monoclinic MgTa2Rh3Sb3 (Cc, No. 9) was studied in r²SCAN, where its average Bader volume of Mg equals 6.0 Å3, its average Bader volume of Ta equals 15.6 Å3, its average Bader volume of Rh equals 21.6 Å3 and its average Bader volume of Sb equals 25.0 Å3. Within r²SCAN, tetragonal LiHg2AlS4 (I-4, No. 82) is found to have a formation energy relative to the convex hull of 20 meV per atom, an energy of cohesion of 3.08 eV/atom, a volumetric mass density of 5.19 g/cc and a formation energy per atom including spin-orbit coupling of -0.844 eV/atom. Within r²SCAN, orthorhombic SrPmAl3O7 (Cmm2, No. 35) is found to have a hole effective mass along the c axis of 2.7 m_0 and a b-axis hole effective mass of 7.0 m_0. Within r²SCAN, tetragonal SrCaBiF2 (I4mm, No. 107) is found to have a formation enthalpy of -2.94 eV/atom.